r2SCAN+D3(BJ) predicts that SnSi5C6 (P3m1) has a lowest Γ-point phonon frequency excluding acoustic modes (imaginary reported as negative) of 96.76 cm⁻¹, an average high-frequency dielectric constant of 7.008, an orientationally averaged refractive index in the long-wavelength limit of 2.647 and an optical anisotropy Δn (ne − no) of 0.076. r2SCAN+rVV10 gives trigonal Sr2MnI6 (#162) a total magnetic moment per atom of 0.56 Bohr magnetons per atom. r²SCAN gives Ta2V3C2N3 (P-6m2) an electronic density of states near the Fermi level (within about 0.2 eV) of 0.496 states/eV per atom. MS2 predicts that TaRuAs (F-43m) has a V/N of 17.2 A^3/atom. r²SCAN gives tetragonal TiVN (#129) an a of 3.038 Å, a unit cell dimension c of 7.135 Å, a mass density of 5.689 g/cm3 and a mean nearest-neighbour (NN) spacing of 1.986 Å. MS-PBEl predicts that Si2SnGe (Cc) (+2% uniaxial strain along [001], other dimensions held) has a ΔE vs. the undeformed cell of 4.216 meV atom⁻¹ and a uniaxial stress (tension positive) of 2.917 GPa. HISS predicts that tetragonal indium tantalate (#88) (in the BiTaO4 lattice) has a theoretical band gap Eg of 4.70 eV. GGA-PBEsol predicts that rhombohedral LiCdSeCl (#160) has a theoretical band gap Eg of 1.49 eV. MACE-MPA-0 (machine-learned potential) gives LaSc3 (Cmmm) (remark: without LO-TO splitting) a highest-frequency Γ mode without LO–TO splitting of 165 cm⁻¹. HSE12s gives orthorhombic TiNbMo3Al (#38) an electronic density of states near the Fermi level (within about 0.2 eV) of 0.696 states/eV per atom. r2SCAN+D3(BJ) predicts that tetragonal RbNa4CuO2Se (#123) (in the KNa4CuO2Se lattice) has a static k value of 7.4. PBEsol+D3(BJ)-ATM gives rhombohedral AuAgCl6 (#148) (-0.5% biaxial strain parallel to (0001)) a lowest Γ-point phonon frequency excluding acoustic modes (imaginary reported as negative) of 57.82 cm⁻¹. r2SCAN+SOC gives trigonal Hf2Zr3N4 (#164) a V/N of 13.2 A^3/atom. r2SCAN+SOC predicts that hexagonal WPt5 (#189) (at a pressure of 3 GPa) has an electronic density of states near the Fermi level (within about 0.2 eV) of 0.986 states/eV per atom. PBEsol0 gives In8PAs6Sb (R3m) a theoretical band gap Eg of 0.17 eV. HSE gives YRuCu (Imma) (+1% biaxial strain in the (001) plane) an electronic density of states near the Fermi level (within about 0.2 eV) of 0.478 states/eV per atom, a ΔE vs. the undeformed cell of 2.150 meV atom⁻¹ and an average of the two in-plane principal stresses (tension taken as positive) of 1.929 GPa. optB86b-vdW gives cubic HfNiCuIn (#216) (-3% biaxial strain parallel to (001)) a V/N of 15.3 A^3/atom. r²SCAN gives rhombohedral GaInS2 (#160) a mass density of 4.499 g/cm3, a mean nearest-neighbour (NN) spacing of 2.651 Å, an a of 3.802 Å, a unit cell dimension c of 22.00 Å and a mean distance between the gallium site and the 6 closest atoms of 3.108 Å. mBEEF gives MgPt2In (Fm-3m) an electronic density of states near the Fermi level (within about 0.2 eV) of 0.380 states/eV per atom and a ⟨vF⟩ of 9.335 10⁵ m/s. As measured, BiPO4 (P21/m) has a density of 6.323 g/cm³. HSE gives BiPO4 (Cmcm) an a of 6.999 Å, a lattice constant b of 6.448 Å, a unit cell dimension c of 7.246 Å, a mass density of 6.174 g/cm3 and a mean nearest-neighbour (NN) spacing of 1.671 Å. r2SCAN+D3(BJ) predicts that monoclinic BiIn3Se6 (#6) has a V/N of 26.9 A^3/atom. HSE predicts that tetragonal TiCo2Al2 (#139) (at a pressure of 6 GPa) (remark: doubtful: it relaxed to a cell whose proportions differ from the given one's by over 8%) has an electronic density of states near the Fermi level (within about 0.2 eV) of 0.435 states/eV per atom, a DOS spin polarization near EF of -20.60 % and a highest spin moment of any atom of 1.825 Bohr magnetons. r²SCAN predicts that rhombohedral MgZn3O4 (#160) has an a of 3.223 Å, a unit cell dimension c of 31.48 Å, a mass density of 5.002 g/cm3 and a mean nearest-neighbour (NN) spacing of 1.969 Å. Measurements on unstrained Li2MnSnSe4 (orthorhombic) find a band gap of 2.03 eV. BLYP predicts that Li2MnSnSe4 (I-4) (+1.5% biaxial strain in the (001) plane) has a theoretical band gap Eg of 1.30 eV.